Simulation summary

- Al$_{2}$CS (P$\bar{4}$m2): PBEsol lowest optical-branch frequency at the BZ center (negative for an imaginary mode) 219.8 cm⁻¹, mean electronic dielectric constant ε$_{∞}$ 7.013, n$_{∞}$ (orientational average) 2.648